Simulation summary

Calculations on a surface Zr atom (bonded to 6 O, and to O of the adsorbate; 1.6 Å below the adsorbate-free surface's top heavy atom; one of 2 alike) beside intact adsorbed Si(nPr)(OMe)3 on surface-hydroxylated m-ZrO2(-111) (4.5 OH_br/nm²) (θ = 0.75 nm⁻²) with HSE06 ΔSCF on r2SCAN+rVV10 geometries (remark: its lab check passed, but had no case like this; a bond of the surface opens; less sure for a transition metal in a compound) yield a ΔBE(Zr 3d5/2) vs. the substrate peak of 0.07 eV.